Calculated properties

We ran GGA-PBEsol on Hf4Sn2Bi5Sb (Fmm2, No. 42) and found that its volume is 24.8 A^3/atom.

We ran WC on hexagonal gallium(III) nitride (sheared by +6.75% between the [11-20] and [1-100] axes) and found that its calculated Eg is 1.64 eV. As measured, unstrained GaN (hexagonal, P63mc) has a band gap of 3.4 eV.

When L12 Ni3Fe (Pm-3m) is calculated with PET-OMat-S (machine-learned potential), the lowest q = 0 optical phonon frequency ν_opt (minus sign if imaginary) is 202.1 cm^-1.

We ran DFT-LDA on AlB3P2As2 (Cmm2, No. 35) and found that its calculated Eg is 0.51 eV.

We ran r²SCAN on TiNbSi4C6 (Pmm2, No. 25) and found that its volume is 11.4 A^3/atom.

When Ti2VC2Si (P3m1, No. 156) is calculated with DFT-LDA (remark: doubtful: it includes the strain energy of another functional's geometry), the enthalpy of formation is -0.80 eV atom⁻¹.

When Pb2Mg2S3Se (Pmm2, No. 25) is calculated with GGA-PBEsol, the lowest q = 0 optical phonon frequency ν_opt (minus sign if imaginary) is -54.10 cm^-1.

When NbMo3Pd8 (C2/m, No. 12) is calculated with GGA-PBEsol (remark: without LO-TO splitting), the highest-frequency Γ mode without LO–TO splitting is 233 cm^-1.

We ran r²SCAN on Ag2RhO2F (P-3m1) (remark: doubtful) and found that its hole conductivity effective mass (directional harmonic mean) is 0.769 m0.

When Pt2AgGa (P4/mmm, No. 123) is calculated with r²SCAN, the K0 is 177 GPa.

When BeCdSn2As4 (I-4) is calculated with r²SCAN, the effective mass of electrons is 0.05 m0.

We ran GGA-PBEsol on Ba5SnS6 (C2/m, No. 12) and found that its enthalpy of formation is -1.86 eV atom⁻¹.